Computed values

Q: What does PBEsol give for ScPb2SbO6 in P4/mmm (-3% strain along the [110] axis, no transverse cell relaxation)?
A: The mean distance to the nearest neighbour is 2.136 Å, the shortest distance from Sc to its first shell of neighbours is 2.011 Å and the longest distance from Sc to its first shell of neighbours is 2.092 Å.

Q: What does PBE give for Cu3TeS3Cl in R3m ((0001) in-plane biaxial strain of +1.6%, no out-of-plane cell relaxation)?
A: The mean distance to the nearest neighbour is 2.348 Å, the shortest distance from S to its first shell of neighbours is 2.306 Å and the longest distance from S to its first shell of neighbours is 2.466 Å.

Task: estimate the PBEsol result for W3Ge2Si4 in C2/m (+3% shear strain between [001] and [010]).
Answer: mean distance to the nearest neighbour 2.595 Å, shortest distance from Si to its first shell of neighbours 2.582 Å and longest distance from Si to its first shell of neighbours 2.701 Å

Task: estimate the PBEsol result for Li2TaNbO6 in R-3 (+2.4% biaxial strain in the (0001) plane, other dimensions held).
Answer: mean distance to the nearest neighbour 2.013 Å, shortest distance from Nb to its first shell of neighbours 1.994 Å and longest distance from Nb to its first shell of neighbours 1.994 Å

Q: What does PBEsol give for silver gallium sulfide in Pmn21 (lattice fixed to that of InGaS2)?
A: The mean distance to the nearest neighbour is 2.265 Å and the mean distance from the Ag site to its 4 nearest neighbours is 2.529 Å.

Q: What does PBEsol give for Sr2TiRuO6 in P4/mmm ((001) in-plane biaxial strain of -2.25%, no out-of-plane cell relaxation)?
A: The mean distance to the nearest neighbour is 2.063 Å, the shortest distance from O to its first shell of neighbours is 1.898 Å and the longest distance from O to its first shell of neighbours is 1.986 Å.

Q: What does PBEsol give for a 2D sheet of Ge2SSe (in-plane ε_xx = ε_yy = +2.4%)?
A: The mean distance to the nearest neighbour is 2.433 Å, the height between the outermost atoms is 2.468 Å, the shortest distance from Ge to its first shell of neighbours is 2.360 Å and the longest distance from Ge to its first shell of neighbours is 3.090 Å.

Task: estimate the rev-vdW-DF2 result for Ge2AsScO5 in P3m1 (lattice fixed to that of Ge2SbScO5).
Answer: mean distance to the nearest neighbour 1.994 Å and mean distance from the As site to its 3 nearest neighbours 2.066 Å